First-principles data

Ge(110) with H termination away from the reaction site, reaction SiH3CH3(g) → SiH2CH3* + H* (dissociative adsorption) at two bonded surface atoms (bare Ge and bare Ge), A = 1.36 nm² per surface cell by HSE06-D3(BJ)//r2SCAN+rVV10 with a CCSD(T) cluster correction (remark: r2SCAN+rVV10 missed its lab check on barriers) => Ea from the adsorbed state 0.87 eV, transition-state energy relative to the separated reactants 0.43 eV, activation energy of the reverse reaction 2.21 eV, overall barrier height, largest energy difference between any state and a later, higher one 0.87 eV